Computed values

Ti transport along the Σ9 (221) symmetric [11̄0]-tilt grain boundary in face-centered cubic Ir by r²SCAN (remark: this method missed its lab check) => vacancy-mediated migration barrier of substitutional Ti on Ir sites along [11̄0], as an Ti–vacancy pair 1.81 eV, vacancy-mediated migration barrier of substitutional Ti on Ir sites along [114̄], as an Ti–vacancy pair 2.33 eV, titanium interstitial or interstitialcy migration barrier in the [11̄0] direction 0.93 eV, titanium interstitial or interstitialcy migration barrier in the [114̄] direction 2.02 eV